First-principles data

| crystal | case | theory | remark | result |
|---|---|---|---|---|
| Si(100)-2×1 saturated with one NH2 and one H per dimer (NH2 groups aligned on one side of the row) | band of the bend of SiH bonded to three Si (8 modes per cell), 1.2 nm² per periodic cell | DFT (PBEsol) | not checked against measurements; rough, from few k-points | infrared intensity (per cell, summed over both in-plane directions) 2300 km/mol |
| α-cristobalite SiO2(101) slab bearing 4.9 single silanols (≡Si-OH) per square nanometer of surface | band of the O-H stretch of OH bonded to Si (2 modes per cell) at the reacting site before the step O-H* + HfCp(NMe2)3 → O-Hf(C5H5)(NMe2)2* + HNMe2, 1.6 nm² per periodic cell | rev-vdW-DF2 | not checked against measurements | infrared intensity (per cell, field normal to the surface) 5.0 km/mol |